Calculated properties

HfTiC2 [P4/mmm], (110) face, 4.5 Å thin film
functional: DFT-PBEsol
specific surface energy: 1.94 J/m²

quartz-type germanium dioxide, (0001) face, 9.6 Å thin film
functional: DFT (r2SCAN)
remark: doubtful: it includes the strain energy of another functional's geometry
specific surface energy: 0.62 J/m²

damiaoite (PtIn2), (111) face, 18.7 Å thin film
functional: DFT-PBE
specific surface energy: 0.72 J/m²

β-silver telluride, (010) face, 4.4 Å thin film
functional: DFT-PBEsol
specific surface energy: 0.35 J/m²